Relaxed structures from a DFT study of these cases:
- a 2-atom Mn cluster on Si(111), with one H on each top Si atom
- a single Mn adatom on Si(111), with one H on each top Si atom
- a 3-atom Mn cluster on Si(111), with one H on each top Si atom

They can include metastable forms and reference structures, such as a clean host or a free molecule. Learned potentials proposed many of the starting structures, and made any amorphous part.

A slab (H18MnSi54, net moment 3 μB), relaxed in r2SCAN+rVV10 with the first 27 atoms held:
73
Lattice="11.531 0 0 -5.7655 9.9861 0 0 0 28.5" pbc="T T F"
H 1.922 1.11 2
H 5.766 1.11 2
H 9.609 1.11 2
H 0 4.438 2
H 3.844 4.438 2
H 7.687 4.438 2
H -1.922 7.767 2
H 1.922 7.767 2
H 5.766 7.767 2
Si 1.922 1.11 3.496
Si 5.766 1.11 3.496
Si 9.609 1.11 3.496
Si 0 4.438 3.496
Si 3.844 4.438 3.496
Si 7.687 4.438 3.496
Si -1.922 7.767 3.496
Si 1.922 7.767 3.496
Si 5.766 7.767 3.496
Si 0 0 4.28
Si 3.844 0 4.28
Si 7.687 0 4.28
Si -1.922 3.329 4.28
Si 1.922 3.329 4.28
Si 5.766 3.329 4.28
Si -3.844 6.657 4.28
Si 0 6.657 4.28
Si 3.844 6.657 4.28
Si 0.033 0.019 6.61
Si 7.652 0.021 6.609
Si -1.921 3.326 6.637
Si 1.919 3.331 6.639
Si 5.769 3.331 6.638
Si 3.844 6.619 6.61
Si 0.002 6.658 6.637
Si 7.686 6.659 6.637
Si -1.922 9.983 6.637
Si 3.842 8.878 7.197
Si -0.003 2.222 7.44
Si 3.844 2.219 7.415
Si 7.691 2.223 7.439
Si -1.921 5.548 7.419
Si 1.918 5.55 7.44
Si 5.77 5.55 7.439
Si -3.843 8.873 7.437
Si -0.002 8.872 7.437
Si 3.846 8.876 9.448
Si -0.003 2.204 9.805
Si 3.845 2.218 9.767
Si 7.694 2.204 9.804
Si -1.921 5.547 9.771
Si 1.933 5.558 9.806
Si 5.758 5.556 9.804
Si -3.855 8.879 9.801
Si 0.015 8.878 9.801
Si 9.611 0.994 10.438
Si 2.022 7.824 10.434
Si 5.671 7.822 10.43
Si 1.931 1.112 10.55
Si 5.76 1.112 10.548
Si -0.003 4.44 10.549
Si 7.693 4.438 10.549
Si -1.92 7.762 10.547
Si 3.845 4.428 10.551
Mn 3.846 8.876 11.827
H 9.601 0.636 12.038
H 1.941 1.115 12.046
H 5.752 1.116 12.044
H -0.018 4.449 12.046
H 3.847 4.413 12.047
H 7.708 4.451 12.045
H -1.922 7.745 12.044
H 2.315 8.03 12.033
H 5.367 8.011 12.028

A slab (H18MnSi54, net moment 3 μB), relaxed in r2SCAN+rVV10 with the first 27 atoms held:
73
Lattice="11.531 0 0 -5.7655 9.9861 0 0 0 28.5" pbc="T T F"
H 1.922 1.11 2
H 5.766 1.11 2
H 9.609 1.11 2
H 0 4.438 2
H 3.844 4.438 2
H 7.687 4.438 2
H -1.922 7.767 2
H 1.922 7.767 2
H 5.766 7.767 2
Si 1.922 1.11 3.496
Si 5.766 1.11 3.496
Si 9.609 1.11 3.496
Si 0 4.438 3.496
Si 3.844 4.438 3.496
Si 7.687 4.438 3.496
Si -1.922 7.767 3.496
Si 1.922 7.767 3.496
Si 5.766 7.767 3.496
Si 0 0 4.28
Si 3.844 0 4.28
Si 7.687 0 4.28
Si -1.922 3.329 4.28
Si 1.922 3.329 4.28
Si 5.766 3.329 4.28
Si -3.844 6.657 4.28
Si 0 6.657 4.28
Si 3.844 6.657 4.28
Si 3.853 0.002 6.626
Si 11.523 0.002 6.625
Si 1.922 3.329 6.631
Si 5.769 3.32 6.626
Si 9.607 3.321 6.626
Si -3.844 6.657 6.613
Si 0.005 6.663 6.626
Si 3.838 6.664 6.625
Si 7.688 0 6.657
Si 0 2.219 7.415
Si 3.845 2.219 7.415
Si -1.918 5.546 7.369
Si 1.922 5.548 7.415
Si 5.761 5.545 7.365
Si -3.843 8.882 7.364
Si 7.688 2.227 7.452
Si -0.006 8.872 7.452
Si 3.852 8.872 7.452
Si -1.886 5.527 9.687
Si 5.729 5.525 9.682
Si -3.842 8.919 9.682
Si 0.007 2.223 9.766
Si 3.839 2.222 9.767
Si 7.689 2.204 9.829
Si 1.923 5.54 9.767
Si 0.014 8.883 9.829
Si 3.835 8.882 9.829
Si 7.686 4.463 10.428
Si -1.943 7.756 10.428
Si 5.791 7.752 10.434
Si 1.922 1.107 10.517
Si -0.001 4.439 10.518
Si 3.846 4.439 10.518
Si 5.744 1.122 10.573
Si 9.635 1.122 10.572
Si 1.925 7.739 10.572
Mn -3.841 6.656 11.278
H 1.923 1.067 12.012
H -0.031 4.456 12.012
H 3.881 4.459 12.012
H 7.675 4.829 11.966
H -2.266 7.582 11.966
H 6.109 7.568 11.973
H 5.729 1.131 12.068
H 9.652 1.131 12.067
H 1.925 7.72 12.067

A slab (H18MnSi54, net moment 3 μB), relaxed in PBEsol with the first 27 atoms held:
73
Lattice="11.531 0 0 -5.7655 9.9861 0 0 0 28.5" pbc="T T F"
H 1.922 1.11 2
H 5.766 1.11 2
H 9.609 1.11 2
H 0 4.438 2
H 3.844 4.438 2
H 7.687 4.438 2
H -1.922 7.767 2
H 1.922 7.767 2
H 5.766 7.767 2
Si 1.922 1.11 3.496
Si 5.766 1.11 3.496
Si 9.609 1.11 3.496
Si 0 4.438 3.496
Si 3.844 4.438 3.496
Si 7.687 4.438 3.496
Si -1.922 7.767 3.496
Si 1.922 7.767 3.496
Si 5.766 7.767 3.496
Si 0 0 4.28
Si 3.844 0 4.28
Si 7.687 0 4.28
Si -1.922 3.329 4.28
Si 1.922 3.329 4.28
Si 5.766 3.329 4.28
Si -3.844 6.657 4.28
Si 0 6.657 4.28
Si 3.844 6.657 4.28
Si 0.039 0.023 6.608
Si 7.648 0.023 6.608
Si 1.918 3.331 6.636
Si 5.769 3.331 6.636
Si 9.609 3.326 6.634
Si 3.844 6.612 6.608
Si 0.002 6.659 6.634
Si 7.685 6.659 6.634
Si -1.922 9.982 6.636
Si 3.844 8.877 7.166
Si -0.004 2.223 7.438
Si 3.844 2.219 7.408
Si 7.691 2.223 7.438
Si -1.922 5.548 7.415
Si 1.916 5.549 7.438
Si 5.771 5.549 7.438
Si -3.842 8.871 7.437
Si -0.002 8.871 7.437
Si 3.844 8.876 9.418
Si -0.006 2.203 9.8
Si 3.844 2.219 9.756
Si 7.694 2.203 9.8
Si -1.922 5.548 9.765
Si 1.932 5.561 9.8
Si 5.755 5.56 9.8
Si -3.86 8.879 9.8
Si 0.017 8.879 9.8
Si 9.609 0.985 10.424
Si 2.029 7.829 10.424
Si 5.659 7.829 10.424
Si 1.931 1.115 10.539
Si 5.757 1.114 10.54
Si -0.004 4.44 10.54
Si 3.844 4.428 10.54
Si 7.691 4.44 10.54
Si -1.922 7.763 10.54
Mn 3.843 8.877 11.779
H 9.611 0.604 12.033
H 1.944 1.122 12.047
H 5.743 1.122 12.047
H 3.844 4.412 12.047
H -0.022 4.451 12.048
H 7.709 4.45 12.048
H -1.922 7.742 12.048
H 2.359 8.022 12.033
H 5.326 8.018 12.032

A slab (H18MnSi54, net moment 3 μB), relaxed in rev-vdW-DF2 with the first 27 atoms held:
73
Lattice="11.531 0 0 -5.7655 9.9861 0 0 0 28.5" pbc="T T F"
H 1.922 1.11 2
H 5.766 1.11 2
H 9.609 1.11 2
H 0 4.438 2
H 3.844 4.438 2
H 7.687 4.438 2
H -1.922 7.767 2
H 1.922 7.767 2
H 5.766 7.767 2
Si 1.922 1.11 3.496
Si 5.766 1.11 3.496
Si 9.609 1.11 3.496
Si 0 4.438 3.496
Si 3.844 4.438 3.496
Si 7.687 4.438 3.496
Si -1.922 7.767 3.496
Si 1.922 7.767 3.496
Si 5.766 7.767 3.496
Si 0 0 4.28
Si 3.844 0 4.28
Si 7.687 0 4.28
Si -1.922 3.329 4.28
Si 1.922 3.329 4.28
Si 5.766 3.329 4.28
Si -3.844 6.657 4.28
Si 0 6.657 4.28
Si 3.844 6.657 4.28
Si 0.035 0.02 6.619
Si 7.651 0.021 6.619
Si 1.919 3.33 6.646
Si 5.769 3.331 6.647
Si 9.609 3.326 6.646
Si 3.844 6.617 6.619
Si 0.002 6.659 6.646
Si 7.685 6.659 6.646
Si -1.922 9.982 6.647
Si 3.843 8.877 7.213
Si 3.844 2.219 7.431
Si -1.922 5.548 7.437
Si -0.003 2.223 7.457
Si 7.69 2.222 7.458
Si 1.918 5.549 7.457
Si 5.77 5.549 7.458
Si -3.843 8.872 7.458
Si -0.001 8.872 7.459
Si 3.845 8.875 9.476
Si -0.005 2.205 9.83
Si 3.843 2.219 9.791
Si 7.693 2.204 9.831
Si -1.922 5.548 9.797
Si 1.932 5.559 9.83
Si 5.755 5.559 9.831
Si -3.859 8.879 9.832
Si 0.016 8.879 9.832
Si 9.61 0.993 10.474
Si 2.023 7.825 10.475
Si 5.664 7.825 10.476
Si 1.93 1.114 10.583
Si 5.757 1.114 10.584
Si -0.004 4.441 10.583
Si 3.844 4.428 10.583
Si 7.691 4.44 10.584
Si -1.922 7.762 10.584
Mn 3.841 8.882 11.87
H 9.62 0.641 12.086
H 1.939 1.121 12.09
H 5.743 1.123 12.09
H -0.021 4.45 12.09
H 3.843 4.417 12.09
H 7.709 4.449 12.091
H -1.922 7.742 12.091
H 2.339 7.991 12.087
H 5.347 7.995 12.086

A slab (H18MnSi54, net moment 3 μB), relaxed in r2SCAN+rVV10 with the first 27 atoms held:
73
Lattice="11.531 0 0 -5.7655 9.9861 0 0 0 28.5" pbc="T T F"
H 1.922 1.11 2
H 5.766 1.11 2
H 9.609 1.11 2
H 0 4.438 2
H 3.844 4.438 2
H 7.687 4.438 2
H -1.922 7.767 2
H 1.922 7.767 2
H 5.766 7.767 2
Si 1.922 1.11 3.496
Si 5.766 1.11 3.496
Si 9.609 1.11 3.496
Si 0 4.438 3.496
Si 3.844 4.438 3.496
Si 7.687 4.438 3.496
Si -1.922 7.767 3.496
Si 1.922 7.767 3.496
Si 5.766 7.767 3.496
Si 0 0 4.28
Si 3.844 0 4.28
Si 7.687 0 4.28
Si -1.922 3.329 4.28
Si 1.922 3.329 4.28
Si 5.766 3.329 4.28
Si -3.844 6.657 4.28
Si 0 6.657 4.28
Si 3.844 6.657 4.28
Si 3.831 0.001 6.634
Si 7.671 0.012 6.624
Si 11.499 0.018 6.605
Si 1.927 3.329 6.627
Si 5.758 3.333 6.629
Si 9.59 3.337 6.625
Si 0.001 6.657 6.629
Si 3.846 6.652 6.626
Si 7.68 6.668 6.634
Si 3.842 2.217 7.413
Si 7.676 2.226 7.411
Si -0.01 2.258 7.382
Si 1.926 5.546 7.406
Si -1.926 5.553 7.408
Si 5.766 5.551 7.414
Si -3.837 8.873 7.446
Si -0.006 8.878 7.408
Si 3.804 8.866 7.381
Mn -5.706 9.952 8.978
Si -0.024 2.245 9.744
Si 3.81 8.885 9.743
Si 3.833 2.205 9.762
Si 7.672 2.228 9.76
Si -1.902 5.507 9.759
Si 1.95 5.532 9.756
Si 5.773 5.564 9.762
Si -3.704 8.796 9.803
Si 0.046 8.88 9.759
Si 1.924 1.057 10.497
Si 5.761 1.109 10.526
Si 9.579 1.127 10.529
Si 0.032 4.433 10.539
Si 3.865 4.426 10.526
Si 7.686 4.443 10.527
Si 1.944 7.742 10.539
Si 5.813 7.793 10.497
Si -1.812 7.704 10.562
H 1.835 1.072 11.989
H 5.765 1.11 12.022
H 9.65 1.084 12.02
H 0.026 4.415 12.034
H 3.856 4.431 12.021
H 7.687 4.439 12.022
H 1.957 7.757 12.034
H 5.754 7.863 11.989
H -1.828 7.713 12.057

A slab (H18MnSi54, net moment 3 μB), relaxed in PBEsol with the first 27 atoms held:
73
Lattice="11.531 0 0 -5.7655 9.9861 0 0 0 28.5" pbc="T T F"
H 1.922 1.11 2
H 5.766 1.11 2
H 9.609 1.11 2
H 0 4.438 2
H 3.844 4.438 2
H 7.687 4.438 2
H -1.922 7.767 2
H 1.922 7.767 2
H 5.766 7.767 2
Si 1.922 1.11 3.496
Si 5.766 1.11 3.496
Si 9.609 1.11 3.496
Si 0 4.438 3.496
Si 3.844 4.438 3.496
Si 7.687 4.438 3.496
Si -1.922 7.767 3.496
Si 1.922 7.767 3.496
Si 5.766 7.767 3.496
Si 0 0 4.28
Si 3.844 0 4.28
Si 7.687 0 4.28
Si -1.922 3.329 4.28
Si 1.922 3.329 4.28
Si 5.766 3.329 4.28
Si -3.844 6.657 4.28
Si 0 6.657 4.28
Si 3.844 6.657 4.28
Si 3.837 0.007 6.627
Si 7.682 0.009 6.624
Si 11.515 0.009 6.601
Si 1.93 3.328 6.625
Si 5.764 3.33 6.625
Si 9.598 3.329 6.624
Si -0.001 6.658 6.626
Si 3.848 6.651 6.625
Si 7.678 6.659 6.627
Si -0.001 2.245 7.386
Si 3.845 2.221 7.405
Si 7.682 2.222 7.405
Si -1.926 5.549 7.4
Si 1.923 5.547 7.401
Si 5.765 5.545 7.406
Si -3.837 8.873 7.404
Si -0.003 8.88 7.4
Si 3.821 8.865 7.386
Mn -5.747 9.975 8.971
Si -0.005 2.28 9.734
Si -1.928 5.529 9.748
Si 1.937 5.539 9.749
Si 0.013 8.891 9.748
Si 3.788 8.85 9.734
Si 3.832 2.213 9.75
Si 7.69 2.217 9.75
Si 5.765 5.56 9.75
Si -3.757 8.827 9.754
Si 1.911 1.088 10.472
Si 5.763 1.118 10.514
Si 9.614 1.107 10.483
Si 3.854 4.432 10.513
Si 7.678 4.436 10.514
Si 0.007 4.464 10.534
Si -1.866 7.735 10.537
Si 1.903 7.748 10.534
Si 5.779 7.787 10.472
H 1.832 1.054 11.975
H 5.764 1.114 12.021
H 9.696 1.06 11.985
H 0.005 4.434 12.04
H 3.849 4.435 12.02
H 7.682 4.437 12.021
H -1.897 7.752 12.043
H 1.927 7.764 12.04
H 5.769 7.873 11.975

A slab (H18MnSi54, net moment 3 μB), relaxed in rev-vdW-DF2 with the first 27 atoms held:
73
Lattice="11.531 0 0 -5.7655 9.9861 0 0 0 28.5" pbc="T T F"
H 1.922 1.11 2
H 5.766 1.11 2
H 9.609 1.11 2
H 0 4.438 2
H 3.844 4.438 2
H 7.687 4.438 2
H -1.922 7.767 2
H 1.922 7.767 2
H 5.766 7.767 2
Si 1.922 1.11 3.496
Si 5.766 1.11 3.496
Si 9.609 1.11 3.496
Si 0 4.438 3.496
Si 3.844 4.438 3.496
Si 7.687 4.438 3.496
Si -1.922 7.767 3.496
Si 1.922 7.767 3.496
Si 5.766 7.767 3.496
Si 0 0 4.28
Si 3.844 0 4.28
Si 7.687 0 4.28
Si -1.922 3.329 4.28
Si 1.922 3.329 4.28
Si 5.766 3.329 4.28
Si -3.844 6.657 4.28
Si 0 6.657 4.28
Si 3.844 6.657 4.28
Si 3.827 0.003 6.641
Si 7.67 0.014 6.633
Si 11.499 0.018 6.616
Si 1.926 3.328 6.634
Si 5.758 3.333 6.638
Si 9.589 3.336 6.633
Si -0.001 6.658 6.637
Si 3.847 6.654 6.634
Si 7.676 6.67 6.641
Si 3.84 2.218 7.43
Si 7.676 2.226 7.431
Si -0.011 2.254 7.401
Si 1.923 5.547 7.423
Si -1.929 5.554 7.425
Si 5.764 5.551 7.43
Si -0.009 8.879 7.425
Si 3.808 8.869 7.401
Si -3.842 8.876 7.456
Mn -5.715 9.957 9.007
Si 3.825 2.206 9.786
Si 7.671 2.229 9.787
Si -0.032 2.252 9.765
Si -1.908 5.51 9.784
Si 1.946 5.534 9.779
Si 5.767 5.571 9.786
Si -3.714 8.802 9.817
Si 0.039 8.883 9.784
Si 3.799 8.888 9.764
Si 1.91 1.061 10.522
Si 5.801 7.801 10.522
Si 5.755 1.112 10.559
Si 9.582 1.125 10.56
Si 0.029 4.437 10.572
Si 3.86 4.429 10.557
Si 7.68 4.446 10.559
Si -1.821 7.708 10.596
Si 1.938 7.743 10.572
H 1.82 1.072 12.025
H 5.747 7.874 12.024
H 5.76 1.11 12.065
H 9.661 1.079 12.061
H 0.024 4.417 12.078
H 3.851 4.434 12.063
H 7.684 4.442 12.065
H -1.842 7.721 12.1
H 1.952 7.757 12.078

A slab (H18Mn2Si54), relaxed in r2SCAN+rVV10 with the first 27 atoms held:
74
Lattice="11.531 0 0 -5.7655 9.9861 0 0 0 28.5" pbc="T T F"
H 1.922 1.11 2
H 5.766 1.11 2
H 9.609 1.11 2
H 0 4.438 2
H 3.844 4.438 2
H 7.687 4.438 2
H -1.922 7.767 2
H 1.922 7.767 2
H 5.766 7.767 2
Si 1.922 1.11 3.496
Si 5.766 1.11 3.496
Si 9.609 1.11 3.496
Si 0 4.438 3.496
Si 3.844 4.438 3.496
Si 7.687 4.438 3.496
Si -1.922 7.767 3.496
Si 1.922 7.767 3.496
Si 5.766 7.767 3.496
Si 0 0 4.28
Si 3.844 0 4.28
Si 7.687 0 4.28
Si -1.922 3.329 4.28
Si 1.922 3.329 4.28
Si 5.766 3.329 4.28
Si -3.844 6.657 4.28
Si 0 6.657 4.28
Si 3.844 6.657 4.28
Si 0.001 0.004 6.636
Si 7.687 0.002 6.628
Si -1.921 3.333 6.644
Si 1.905 3.346 6.622
Si 5.802 3.352 6.611
Si -0.018 6.627 6.646
Si -3.837 6.659 6.637
Si 3.834 6.66 6.627
Si -1.917 9.961 6.615
Si 3.859 2.225 7.264
Si 0.005 2.219 7.44
Si 7.695 2.215 7.43
Si 1.924 5.552 7.446
Si 5.76 5.567 7.399
Si -3.842 8.883 7.428
Si 0.006 8.854 7.394
Si 3.841 8.879 7.408
Si -1.946 5.535 7.492
Si 3.877 2.301 9.57
Si 5.808 5.529 9.737
Si -0.013 8.822 9.74
Si 0 2.248 9.812
Si 7.695 2.294 9.787
Si 1.939 5.529 9.811
Si -3.829 8.876 9.793
Si 3.847 8.885 9.755
Si -2.026 5.492 9.879
Si 5.764 1.091 10.374
Si 2.003 1.161 10.435
Si 9.597 1.112 10.536
Si 1.935 7.768 10.531
Si 5.759 7.763 10.519
Si -0.018 4.467 10.573
Si 3.892 4.461 10.609
Si -1.928 7.74 10.556
Si 7.591 4.414 10.806
H 5.573 1.121 11.904
H 9.595 1.095 12.032
H 2.272 1.306 11.974
H -1.902 7.823 12.05
H 1.919 7.805 12.026
H 5.751 7.785 12.01
Mn 4.02 2.434 12.127
H 0.025 4.425 12.068
Mn 5.72 4.551 12.646
H 4.982 3.021 13.425
H 5.717 5.841 13.67

A slab (H18Mn2Si54, net moment 6 μB), relaxed in PBEsol with the first 27 atoms held:
74
Lattice="11.531 0 0 -5.7655 9.9861 0 0 0 28.5" pbc="T T F"
H 1.922 1.11 2
H 5.766 1.11 2
H 9.609 1.11 2
H 0 4.438 2
H 3.844 4.438 2
H 7.687 4.438 2
H -1.922 7.767 2
H 1.922 7.767 2
H 5.766 7.767 2
Si 1.922 1.11 3.496
Si 5.766 1.11 3.496
Si 9.609 1.11 3.496
Si 0 4.438 3.496
Si 3.844 4.438 3.496
Si 7.687 4.438 3.496
Si -1.922 7.767 3.496
Si 1.922 7.767 3.496
Si 5.766 7.767 3.496
Si 0 0 4.28
Si 3.844 0 4.28
Si 7.687 0 4.28
Si -1.922 3.329 4.28
Si 1.922 3.329 4.28
Si 5.766 3.329 4.28
Si -3.844 6.657 4.28
Si 0 6.657 4.28
Si 3.844 6.657 4.28
Si 7.695 0.004 6.629
Si 1.88 3.343 6.61
Si 5.791 3.342 6.607
Si 9.606 3.326 6.633
Si 0.01 6.659 6.632
Si 3.848 6.656 6.629
Si 7.675 6.66 6.643
Si -1.93 9.944 6.616
Si -5.766 9.985 6.637
Si 3.836 2.217 7.207
Si -0.011 2.214 7.436
Si 7.682 2.221 7.424
Si 1.934 5.547 7.424
Si 5.757 5.537 7.434
Si -1.92 5.553 7.403
Si 0.012 8.883 7.414
Si 3.845 8.873 7.423
Si -3.855 8.876 7.455
Si 3.808 2.215 9.476
Si -0.03 2.225 9.796
Si 7.644 2.214 9.769
Si 1.972 5.524 9.78
Si 5.685 5.467 9.782
Si -1.83 5.608 9.756
Si -3.864 8.866 9.824
Si 0.032 8.877 9.767
Si 3.858 8.873 9.775
Si 1.956 1.158 10.422
Si 7.766 4.503 10.375
Si 5.605 1.091 10.534
Si 9.569 1.11 10.542
Si 0.039 4.442 10.544
Si 5.745 7.699 10.547
Si -1.901 7.809 10.548
Si 1.949 7.752 10.536
Si 3.739 4.261 10.69
Mn 5.908 3.346 11.263
H 4.514 0.614 11.807
Mn 3.892 2.18 11.834
H 7.511 4.342 11.928
H 9.571 1.101 12.049
H 2.261 1.422 11.976
H 1.935 7.76 12.043
H 0.016 4.463 12.05
H 5.723 7.714 12.054
H -1.869 7.767 12.054
H 5.12 2.921 12.728

A slab (H18Mn2Si54), relaxed in rev-vdW-DF2 with the first 27 atoms held:
74
Lattice="11.531 0 0 -5.7655 9.9861 0 0 0 28.5" pbc="T T F"
H 1.922 1.11 2
H 5.766 1.11 2
H 9.609 1.11 2
H 0 4.438 2
H 3.844 4.438 2
H 7.687 4.438 2
H -1.922 7.767 2
H 1.922 7.767 2
H 5.766 7.767 2
Si 1.922 1.11 3.496
Si 5.766 1.11 3.496
Si 9.609 1.11 3.496
Si 0 4.438 3.496
Si 3.844 4.438 3.496
Si 7.687 4.438 3.496
Si -1.922 7.767 3.496
Si 1.922 7.767 3.496
Si 5.766 7.767 3.496
Si 0 0 4.28
Si 3.844 0 4.28
Si 7.687 0 4.28
Si -1.922 3.329 4.28
Si 1.922 3.329 4.28
Si 5.766 3.329 4.28
Si -3.844 6.657 4.28
Si 0 6.657 4.28
Si 3.844 6.657 4.28
Si 0.003 0.004 6.646
Si 1.904 3.348 6.629
Si 5.806 3.344 6.617
Si -3.842 6.66 6.649
Si 3.83 6.66 6.633
Si -1.922 9.96 6.627
Si 1.921 9.977 6.632
Si -1.915 3.33 6.65
Si -0.013 6.636 6.653
Si 3.86 2.226 7.276
Si 7.701 2.203 7.43
Si 5.754 5.558 7.411
Si 0.003 8.861 7.424
Si 3.844 8.877 7.428
Si 0.008 2.219 7.461
Si -1.941 5.539 7.49
Si 1.922 5.554 7.462
Si -3.845 8.881 7.458
Si 3.846 2.286 9.579
Si 0.004 2.247 9.838
Si 7.697 2.254 9.795
Si 1.951 5.543 9.832
Si 5.767 5.521 9.757
Si -3.839 8.876 9.834
Si -0.008 8.869 9.782
Si 3.849 8.881 9.783
Si -1.957 5.536 9.88
Si 5.733 1.143 10.449
Si 1.998 1.159 10.469
Si 9.606 1.109 10.572
Si 0.009 4.466 10.606
Si 5.754 7.746 10.559
Si -1.917 7.772 10.598
Si 1.928 7.78 10.564
Si 3.857 4.416 10.67
Si 7.648 4.431 10.674
H 5.415 1.069 11.988
H 2.311 1.351 12.013
Mn 4.031 2.381 12.045
H 9.588 1.097 12.078
H 0.031 4.441 12.112
H -1.893 7.819 12.103
H 1.925 7.804 12.07
H 5.724 7.752 12.063
Mn 5.85 4.203 12.244
H 6.718 5.286 13.069
H 4.913 3.145 13.331

A slab (H18Mn3Si54, net moment 13 μB), relaxed in r2SCAN+rVV10 with the first 27 atoms held:
75
Lattice="11.531 0 0 -5.7655 9.9861 0 0 0 28.5" pbc="T T F"
H 1.922 1.11 2
H 5.766 1.11 2
H 9.609 1.11 2
H 0 4.438 2
H 3.844 4.438 2
H 7.687 4.438 2
H -1.922 7.767 2
H 1.922 7.767 2
H 5.766 7.767 2
Si 1.922 1.11 3.496
Si 5.766 1.11 3.496
Si 9.609 1.11 3.496
Si 0 4.438 3.496
Si 3.844 4.438 3.496
Si 7.687 4.438 3.496
Si -1.922 7.767 3.496
Si 1.922 7.767 3.496
Si 5.766 7.767 3.496
Si 0 0 4.28
Si 3.844 0 4.28
Si 7.687 0 4.28
Si -1.922 3.329 4.28
Si 1.922 3.329 4.28
Si 5.766 3.329 4.28
Si -3.844 6.657 4.28
Si 0 6.657 4.28
Si 3.844 6.657 4.28
Si 0.004 0 6.618
Si 3.829 0.002 6.635
Si 7.668 0.018 6.632
Si 1.913 3.325 6.636
Si 5.78 3.342 6.646
Si 9.599 3.333 6.637
Si 3.842 6.631 6.624
Si -0.009 6.659 6.639
Si 7.68 6.66 6.636
Si 3.832 8.865 7.327
Si -0.018 2.214 7.418
Si 3.848 2.23 7.412
Si 1.909 5.545 7.435
Si -1.933 5.553 7.437
Si -3.857 8.876 7.438
Si -0.016 8.884 7.425
Si 7.692 2.226 7.471
Si 5.763 5.56 7.462
Si 3.886 8.888 9.639
Si -0.079 2.176 9.775
Si 7.718 2.233 9.847
Si 3.879 2.269 9.766
Si 1.902 5.53 9.798
Si -1.943 5.556 9.797
Si 5.757 5.636 9.828
Si -3.942 8.84 9.801
Si -0.044 8.905 9.781
Si 1.937 1.131 10.419
Si 1.915 7.798 10.433
Si 5.769 1.133 10.566
Si -0.032 4.411 10.551
Si 3.85 4.475 10.567
Si 7.653 4.468 10.572
Si -1.97 7.785 10.555
Si 9.568 1.026 10.709
Si 5.68 7.813 10.796
H 1.909 1.146 11.969
H 2.01 7.863 11.985
H 5.723 1.115 12.062
H -0.033 4.395 12.051
H 3.821 4.436 12.064
H 7.671 4.488 12.071
H -1.959 7.786 12.053
Mn 3.642 8.947 12.124
Mn 0.043 0.525 12.301
Mn 5.642 8.122 13.332
H 3.903 8.165 13.742
H -4.96 9.605 13.698

A slab (H18Mn3Si54, net moment 13 μB), relaxed in r2SCAN+rVV10 with the first 27 atoms held:
75
Lattice="11.531 0 0 -5.7655 9.9861 0 0 0 28.5" pbc="T T F"
H 1.922 1.11 2
H 5.766 1.11 2
H 9.609 1.11 2
H 0 4.438 2
H 3.844 4.438 2
H 7.687 4.438 2
H -1.922 7.767 2
H 1.922 7.767 2
H 5.766 7.767 2
Si 1.922 1.11 3.496
Si 5.766 1.11 3.496
Si 9.609 1.11 3.496
Si 0 4.438 3.496
Si 3.844 4.438 3.496
Si 7.687 4.438 3.496
Si -1.922 7.767 3.496
Si 1.922 7.767 3.496
Si 5.766 7.767 3.496
Si 0 0 4.28
Si 3.844 0 4.28
Si 7.687 0 4.28
Si -1.922 3.329 4.28
Si 1.922 3.329 4.28
Si 5.766 3.329 4.28
Si -3.844 6.657 4.28
Si 0 6.657 4.28
Si 3.844 6.657 4.28
Si 0.012 0.003 6.613
Si 3.836 0 6.631
Si 7.673 0.014 6.625
Si 1.917 3.327 6.634
Si 5.784 3.335 6.637
Si 9.603 3.332 6.633
Si 3.846 6.627 6.618
Si -0.003 6.658 6.635
Si 7.684 6.658 6.634
Si 3.842 8.863 7.3
Si -0.012 2.213 7.41
Si 3.854 2.227 7.395
Si 1.916 5.544 7.424
Si -1.925 5.55 7.424
Si 5.77 5.551 7.442
Si -3.85 8.875 7.428
Si -0.006 8.88 7.415
Si 7.698 2.22 7.455
Si 3.866 8.867 9.598
Si 3.897 2.261 9.744
Si -0.059 2.187 9.768
Si 7.734 2.22 9.825
Si 1.912 5.521 9.782
Si -1.931 5.555 9.779
Si 5.767 5.622 9.801
Si -3.912 8.852 9.79
Si -0.025 8.896 9.768
Si 1.955 1.139 10.406
Si 1.936 7.782 10.389
Si 5.786 1.122 10.542
Si -0.018 4.413 10.534
Si 3.863 4.466 10.538
Si 7.671 4.458 10.543
Si -1.948 7.782 10.536
Si 9.601 1.014 10.661
Si 5.699 7.814 10.722
H 2.093 7.883 11.943
H 5.742 1.108 12.038
H 1.931 1.167 11.955
H -0.014 4.399 12.033
H 3.843 4.427 12.035
H 7.689 4.481 12.043
H -1.938 7.778 12.034
Mn 3.709 8.963 12.086
Mn 0.06 0.545 12.225
Mn 5.751 8.152 13.308
H 4.009 8.012 13.621
H -4.834 9.618 13.576
